Computed values

We ran HSE06 on Br8 Mn1 Sn2 Sr1 (P2/m, monoclinic) and found that its computed band gap is 3.21 eV.